DFT results

m-HfO₂, interstitial nickel (Niᵢ), total magnetic moment 1 μB for q = +3 and 0 μB for q = +2 by HISS + one-dimensional multiphonon theory with HSE06 coupling (remark: the host also self-traps holes; the repulsion is overstated; depends on where the coupling is taken; such values missed their lab check badly, and real capture can be far faster) => hole trapping cross-section at 300 K, direct multiphonon mechanism, trap charge +2 before capture 5.3e-21 cm²